Calculated properties

r²SCAN gives Cu12As4PS15 (space group Cm) a lattice constant a of 12.28 angstrom, a lattice constant b of 14.72 angstrom and a c of 8.868 angstrom. r²SCAN predicts that Cu4CaAs2 (space group R-3m) has a lattice constant a of 4.120 angstrom and a c of 22.65 angstrom. r²SCAN predicts that carbon at the zinc position (CZn) in ilmenite-type SnZnO3 (space group R-3) (1 in 8) has a lattice constant a of 5.341 angstrom, a c of 14.31 angstrom, an average distance from the impurity site to the 6 nearest atoms of 2.124 angstrom and a ΔV_atom/V_atom of 3.418 %. r²SCAN gives tungsten at the hafnium position (WHf) in Hf2Ti3C2N3 (space group R-3m) (1 in 8) a lattice constant a of 3.107 angstrom, a c of 37.92 angstrom, an average distance from the impurity site to the 6 nearest atoms of 2.210 angstrom and a ΔV_atom/V_atom of -0.916 %. r²SCAN gives hafnium at the titanium position (HfTi) (next to 6 Al and 6 Ti) in AlTi (space group Pmma) (1 in 16) a lattice constant a of 5.840 angstrom, a lattice constant b of 3.921 angstrom, a c of 5.735 angstrom, an average distance from the impurity site to the 12 nearest atoms of 2.882 angstrom and a ΔV_atom/V_atom of 1.032 %. r²SCAN predicts that SrGe2O5 (space group P-1) has a lattice constant a of 5.565 angstrom, a lattice constant b of 5.632 angstrom and a c of 6.936 angstrom. r²SCAN gives Ni4SrP2 (space group P4_2/mnm) a lattice constant a of 7.350 angstrom, a c of 3.498 angstrom, a crystal density of 6.755 g/cm³, a mean nearest-neighbour (NN) spacing of 2.372 angstrom and a minimum distance between any two atoms of 2.291 angstrom. r²SCAN predicts that Ru2BiLaO6 (space group Imm2) has a lattice constant a of 5.513 angstrom, a lattice constant b of 7.923 angstrom and a c of 5.682 angstrom. r²SCAN gives tungsten at the vanadium position (W_V) in AgVZr (space group P4/nmm) (1 in 8) a lattice constant a of 3.098 angstrom, a c of 11.22 angstrom, an average distance from the impurity site to the 4 nearest atoms of 2.576 angstrom and a ΔV_atom/V_atom of 0.648 %. GGA-PBEsol predicts that ruthenium at the iron position (RuFe) (site 1 of 4) in PdPt6Fe7 (space group P4/mmm) (7.14% Ru) has a lattice constant a of 2.682 angstrom, a c of 26.18 angstrom, an average distance from the impurity site to the 12 nearest atoms of 2.693 angstrom and a ΔV_atom/V_atom of 0.326 %. r²SCAN gives Cd2Hg3S3Se2 (space group Imm2) a lattice constant a of 4.255 angstrom, a lattice constant b of 4.258 angstrom and a c of 29.94 angstrom. r²SCAN predicts that platinum at the zinc position (PtZn) (site 1 of 3) in 6H-ZnS (space group P6_3mc) (16.7% Pt) has a lattice constant a of 3.786 angstrom, a c of 18.84 angstrom, an average distance from the impurity site to the 4 nearest atoms of 2.351 angstrom and a ΔV_atom/V_atom of -0.430 %. Measurements on CdAg (Pm-3m) find a = 3.34 Å (CsCl type (B2)). r²SCAN gives B2 CdAg a lattice constant a of 3.350 angstrom, a crystal density of 9.733 g/cm³, a mean nearest-neighbour (NN) spacing of 2.901 angstrom and a minimum distance between any two atoms of 2.901 angstrom. r²SCAN predicts that tellurium at the antimony position (TeSb) (site 1 of 3) in Al2GaSb3 (space group Cc) (4.17% Te) has a lattice constant a of 7.561 angstrom, a lattice constant b of 13.11 angstrom, a c of 7.571 angstrom, an average distance from the impurity site to the 4 nearest atoms of 2.770 angstrom and a ΔV_atom/V_atom of 0.812 %. r²SCAN gives PdZr2H2 (space group I4/mmm) a lattice constant a of 3.218 angstrom, a c of 12.48 angstrom, a crystal density of 7.479 g/cm³, a mean nearest-neighbour (NN) spacing of 2.253 angstrom and a minimum distance between any two atoms of 2.094 angstrom. r²SCAN predicts that phosphorus at the sulfur position (PS) in Cr2CdS4 thiospinel (12.5% P) has a lattice constant a of 10.28 angstrom, an average distance from the impurity site to the 4 nearest atoms of 2.427 angstrom and a ΔV_atom/V_atom of -0.031 %. r²SCAN predicts that LaRhBN (space group P4/nmm) has a lattice constant a of 3.879 angstrom, a c of 7.476 angstrom, a crystal density of 7.873 g/cm³, a mean nearest-neighbour (NN) spacing of 1.911 angstrom and a minimum distance between any two atoms of 1.462 angstrom. r²SCAN predicts that tungsten at the copper position (WCu) in L12 Cu3Au (space group Pm-3m) (1 in 24) has a lattice constant a of 3.752 angstrom, an average distance from the impurity site to the 12 nearest atoms of 2.668 angstrom and a ΔV_atom/V_atom of 1.194 %. GGA-PBEsol predicts that HgGeSe (space group Pmn2_1) has a lattice constant a of 3.748 angstrom, a lattice constant b of 7.103 angstrom, a c of 5.574 angstrom, a crystal density of 7.883 g/cm³, a mean nearest-neighbour (NN) spacing of 2.719 angstrom and a minimum distance between any two atoms of 2.589 angstrom. GGA-PBEsol predicts that tungsten at the titanium position (WTi) in Al2Ir2Mn3Ti (space group P-4m2) (1 in 4) (remark: doubtful) has a lattice constant a of 4.171 angstrom, a c of 5.899 angstrom, an average distance from the impurity site to the 8 nearest atoms of 2.566 angstrom and a ΔV_atom/V_atom of -0.009 %. GGA-PBEsol predicts that Si2GeSn (space group Imm2) has a lattice constant a of 4.064 angstrom, a lattice constant b of 13.39 angstrom and a c of 7.047 angstrom. r²SCAN predicts that mercury at the gallium position (HgGa) in GaZn3Ni3 (space group R-3m) (1 in 4) has a lattice constant a of 8.044 angstrom, a c of 4.932 angstrom, an average distance from the impurity site to the 6 nearest atoms of 2.583 angstrom and a ΔV_atom/V_atom of 1.859 %. GGA-PBEsol gives Pr2S2Te (space group I4/mmm) a lattice constant a of 4.417 angstrom, a c of 13.67 angstrom, a crystal density of 5.895 g/cm³, a mean nearest-neighbour (NN) spacing of 2.883 angstrom and an average distance from S to its 4 nearest neighbors of 2.693 angstrom. r²SCAN gives Si substituting for P in Al4PAs3 (space group P-4m2) (1 in 4) a lattice constant a of 3.975 angstrom, a c of 11.38 angstrom, an average distance from the impurity site to the 4 nearest atoms of 2.450 angstrom and a ΔV_atom/V_atom of 0.891 %.